Computed values

a Pca2_1 ZrO2 (111) slab in vacuum (5 cation layers) (polar axis c, with 1 × (Cl⁻ added on the positive face and H⁺ added on the negative face) per 46 Å² cell) was studied in r2SCAN+rVV10 (remark: not checked against measurements), where its relative polar displacement (film center/bulk, along P_bulk) equals 103 %, its in-plane cation–anion polar displacement magnitude δ∥ at the film center equals 0.237 angstrom and its cation off-centering with respect to the anion sublattice in the middle of the film, toward the positive face equals 0.181 angstrom.
Within r2SCAN+rVV10, a Pca2_1 HfO2 (011) slab in vacuum (10 cation layers) (polar axis c, bare) (remark: not checked against measurements; it may have no barrier to the lower form; only metastable) is found to have a relative polar displacement (film center/bulk, along P_bulk) of 65 %, an in-plane cation–anion polar displacement magnitude δ∥ at the film center of 0.195 angstrom and a cation off-centering with respect to the anion sublattice in the middle of the film, toward the positive face of 0.070 angstrom.
a Pca2_1 Hf0.5Zr0.5O2 (111) slab in vacuum (4 cation layers) (polar axis c, Hf and Zr in alternate planes, 1×2 cell, with 1 × (O²⁻ added on the positive face and O²⁻ taken off on the negative face) per 91 Å² cell) was studied in r2SCAN+rVV10 (remark: not checked against measurements), where its relative polar displacement (film center/bulk, along P_bulk) equals 100 %, its in-plane cation–anion polar displacement magnitude δ∥ at the film center equals 0.233 angstrom and its cation off-centering with respect to the anion sublattice in the middle of the film, toward the positive face equals 0.170 angstrom.